DFT results

Formula & Case & Method & Remark & (+1/0) charge transition level above the VBM of Si$_{0.5}$Ge$_{0.5}$ [eV] \\
\hline
Ge vacancy near the SiO$_2$/Si$_{0.5}$Ge$_{0.5}$(001) interface (Si$_{0.5}$Ge$_{0.5}$ strained to Si) & 3.3 Å into Si$_{0.5}$Ge$_{0.5}$ from interface no. 2, site having 2 Ge and 2 Si atoms as bonding partners & HISS & one site in one model; not converged with the cell's size; the same calculation in HSE06 missed its lab check & 0.14 \\